{"compound": "tetragonal BaLa2CuO5", "space_group": "I4/mcm", "method": "r2SCAN meta-GGA", "Cu–O nearest-neighbor distance [angstrom]": 1.95, "La–O nearest-neighbor distance [angstrom]": 2.36, "Ba–O nearest-neighbor distance [angstrom]": 2.91}
{"compound": "LiLaSnTe3", "space_group": "P21/m", "method": "r2SCAN+rVV10", "Li–Te nearest-neighbor distance [angstrom]": 2.76, "Sn–Te nearest-neighbor distance [angstrom]": 3.05, "La–Te nearest-neighbor distance [angstrom]": 3.28}
{"compound": "Gd2FeSbO7", "space_group": "Imma", "method": "r2SCAN+U", "Sb–O nearest-neighbor distance [angstrom]": 1.97, "Fe–O nearest-neighbor distance [angstrom]": 2.02, "Gd–O nearest-neighbor distance [angstrom]": 2.21}
{"compound": "K2TlCrI6", "space_group": "R-3", "method": "r2SCAN+U+rVV10", "Cr–I nearest-neighbor distance [angstrom]": 2.76, "Tl–I nearest-neighbor distance [angstrom]": 3.35, "K–I nearest-neighbor distance [angstrom]": 3.51}
{"compound": "tetragonal La5Ir2In", "space_group": "I4/mcm", "method": "r2SCAN meta-GGA", "La–Ir nearest-neighbor distance [angstrom]": 2.96, "La–In nearest-neighbor distance [angstrom]": 3.50}
{"compound": "cubic Ti2WZn", "space_group": "Fm-3m", "method": "r2SCAN meta-GGA", "Ti–W nearest-neighbor distance [angstrom]": 2.72, "Ti–Zn nearest-neighbor distance [angstrom]": 2.72}
{"compound": "orthorhombic Cs2KCoCl6", "space_group": "Immm", "method": "r2SCAN+U+rVV10", "Co–Cl nearest-neighbor distance [angstrom]": 2.36, "K–Cl nearest-neighbor distance [angstrom]": 2.93, "Cs–Cl nearest-neighbor distance [angstrom]": 3.73}
{"compound": "rhombohedral RbIn2NpCl6", "space_group": "R3", "method": "r2SCAN+U", "Np–Cl nearest-neighbor distance [angstrom]": 2.73, "In–Cl nearest-neighbor distance [angstrom]": 3.01, "Rb–Cl nearest-neighbor distance [angstrom]": 3.21}
{"compound": "LuAl3C3", "space_group": "P63/mmc", "method": "r2SCAN meta-GGA", "Al–C nearest-neighbor distance [angstrom]": 1.96, "Lu–C nearest-neighbor distance [angstrom]": 2.49}
{"compound": "monoclinic TlCaZnBr5", "space_group": "C2/c", "method": "r2SCAN+rVV10", "Zn–Br nearest-neighbor distance [angstrom]": 2.41, "Ca–Br nearest-neighbor distance [angstrom]": 2.76, "Tl–Br nearest-neighbor distance [angstrom]": 3.18}
{"compound": "triclinic C19H14ClCuN3O", "space_group": "P-1", "method": "r2SCAN+rVV10", "Cu–Cl nearest-neighbor distance [angstrom]": 2.26}
{"compound": "monoclinic La3CBr5", "space_group": "C2/c", "method": "r2SCAN+rVV10", "La–C nearest-neighbor distance [angstrom]": 2.31, "La–Br nearest-neighbor distance [angstrom]": 2.99}